Calculated properties

Y_i in a-SiOCN:H (11% H), q = 0, average of the lowest-energy sites of the cells | DFT-r2SCAN (remark: this method missed its lab check; the glass is a bond-switching model; charge or spin leaves the guest in some cells) | NN distance around Y 2.08 Å